bcc W Σ5 (310)[001] symmetrical tilt grain boundary with O impurity, 0.79 nm² per solute atom by DFT (r2SCAN) (remark: not checked against measurements) -> free surface segregation energy of an interstitial solute relative to bulk W, solute left in place on cleaving (< 0 when bound) -5.48 eV